Simulation summary

DFT-r2SCAN gives a (101̄1)-oriented hexagonal Ru₃Mn₃MgAs₄ surface in P6̄m2 (Ru-terminated, with 3 As beneath and, on the other side, Mg-terminated, with Mn beneath) a mean surface energy γ of 1.15 J/m² and an average tensile surface stress (τ_11 + τ_22)/2 of -0.1 N/m. r2SCAN with HSE06 band edges predicts that monoclinic NaYPO₄F in C2/m (remark: only lower bounds) has a p-type pinning energy E_pin(p) − E_VBM of 1.55 eV and an n-type Fermi-level limit below the conduction band edge of 2.47 eV. DFT-HSE06 gives a (2 0 1̄)-oriented monoclinic In₂Cu₂SiS₆ surface in Cc (terminated by half a layer of S, with S beneath, from the bulk band edges) a CBM depth below vacuum of 4.69 eV. DFT-r2SCAN gives the complex formed by B at the Si position and B at the Si position in zircon-type HfSiO₄ a metastable (-/2-) CTL above the VBM of 0.85 eV.